First-principles data

formula  symmetry  theory  atomic volume [Å³ per atom]
Mg15Ga  P-6m2  DFT-r2SCAN  22
SrCu2Al3  Cmcm  r2SCAN+rVV10  18
Hf3Os  Immm  DFT-r2SCAN  19
Li2GeTe3  C2/m  r2SCAN+rVV10  25
Bi24IrSb7Se48  Cm  r2SCAN+rVV10  29
Si2Se  Pmmn  r2SCAN+D4  22
Ta8Al  R-3  DFT-r2SCAN  18
ordered Li2Mg0.5Hg0.5  P-3m1  DFT-r2SCAN  18